Calculated properties

formula	symmetry	case	theory	average volume per atom [Å^3/atom]
Mn<sub>4</sub>HgO<sub>5</sub>	I4/m	no spin	mBEEF	9.7